With DFT-LDA, we obtain for SbPTeSe2 [Cm] (remark: doubtful: it includes the strain energy of another functional's geometry) a formation energy from the elements of 0.0 eV/atom.
With PET-OMat-S (machine-learned potential), we obtain for FeCu2Sn4 [I4/mmm] a formation energy from the elements of 0.2 eV/atom.
With r2SCAN meta-GGA, we obtain for Cu2HgO3 [R-3m, #166] a formation energy from the elements of -0.5 eV/atom.
With PET-MAD-S 1.6+D3(BJ) (machine-learned potential), we obtain for Ba4AsSe2Cl [P2/m, #10] a formation energy from the elements of -2.2 eV/atom.
With r2SCAN meta-GGA, we obtain for Ba2AlTaO6 [Fm-3m] a formation energy from the elements of -3.3 eV/atom.
Calculations on YZr2N3 [I4/mmm] with PET-MAD-S 1.6 (machine-learned potential) yield a formation energy from the elements of -2.0 eV/atom.
With MS-PBEl, we obtain for SrRu2GeP [I4mm, #107] a formation energy from the elements of -0.7 eV/atom.
Calculations on Hf2SnGeO8 [I-4m2] with r2SCAN meta-GGA yield a formation energy from the elements of -2.7 eV/atom.
With SCAN+rVV10, we obtain for MoRu2Al [P4/mmm, #123] a formation energy from the elements of -0.5 eV/atom.
With HSE06 hybrid DFT, we obtain for TiNiGe [P-62m, #189] a formation energy from the elements of -0.7 eV/atom.
With DFT (PBEsol), we obtain for La2RuPtSi6 [Amm2, #38] a formation energy from the elements of -0.9 eV/atom.
Calculations on KBeSb [P-6m2, #187] with HSE06 hybrid DFT yield a formation energy from the elements of -0.3 eV/atom.
With vdW-DF-cx, we obtain for Sn2SSeTe2 [P3m1] a formation energy from the elements of -0.3 eV/atom.
Calculations on ScMgAu2 [P4/mmm, #123] with DFT-LDA yield a formation energy from the elements of -0.8 eV/atom.
With PET-MAD-S 1.6+D3(BJ) (machine-learned potential), we obtain for BaAl2Se4 [Cccm] a formation energy from the elements of -1.5 eV/atom.
With r2SCAN+rVV10, we obtain for Sc4HfTiCo6 [I4/mmm, #139] (remark: doubtful: it includes the strain energy of another functional's geometry) a formation energy from the elements of -0.4 eV/atom.
Calculations on Nb2Tl [I4/mmm] with RPA@r2SCAN yield a formation energy from the elements of 0.2 eV/atom.
With r2SCAN meta-GGA, we obtain for ZrHgSe2 [R-3m] a formation energy from the elements of -1.2 eV/atom.
With rSCAN, we obtain for Pb5STe4 [C2/m] a formation energy from the elements of -0.5 eV/atom.
With PBEsol+D3, we obtain for Li6SbAs [P-3m1] (2 + 2 superlattice) a formation energy from the elements of -0.7 eV/atom.
With DFT (PBEsol), we obtain for Al3B2As5 [Imm2, #44] a formation energy from the elements of -0.1 eV/atom.
With vdW-DF-cx, we obtain for CaAg2In [Fm-3m, #225] a formation energy from the elements of -0.3 eV/atom.
With r2SCAN+D3(BJ), we obtain for Ti8Si5C [I-4, #82] a formation energy from the elements of -0.7 eV/atom.
Experimentally, W2C (P-3m1) has a formation enthalpy of -26.4 kJ/mol, or -0.0912 eV/atom (298 K). With DFT-LDA, we obtain for anti-CdI2-type tungsten semicarbide (remark: doubtful: it includes the strain energy of another functional's geometry) a formation energy from the elements of 0.0 eV/atom.
With SevenNet-0 (machine-learned potential), we obtain for SrLaAg2Ga2 [P-3m1, #164] a formation energy from the elements of -0.4 eV/atom.
Calculations on Rb2TeF4Br2 [I4/mmm, #139] with MS2 yield a formation energy from the elements of -2.0 eV/atom.
With r2SCAN meta-GGA, we obtain for Cs2MgPbSe2S2 [C2] a formation energy from the elements of -1.1 eV/atom.
With HSE06 hybrid DFT, we obtain for B4N3P [Cm, #8] (remark: doubtful: it includes the strain energy of another functional's geometry) a formation energy from the elements of -0.7 eV/atom.
Calculations on GaPOS3 [P1] with r2SCAN+rVV10 yield a formation energy from the elements of -1.0 eV/atom.
Calculations on WPtNi [I4mm, #107] with DFT (PBEsol) yield a formation energy from the elements of -0.2 eV/atom.
Calculations on CsCdClBr2 [P21/m] with r2SCAN+D3(BJ)-ATM yield a formation energy from the elements of -1.7 eV/atom.
With r2SCAN meta-GGA, we obtain for Sb2SO6 [C2/c] a formation energy from the elements of -1.4 eV/atom.